Rb6I3Br2Cl in C2/m / r²SCAN+rVV10 / VB1–VB2 splitting 0.00 eV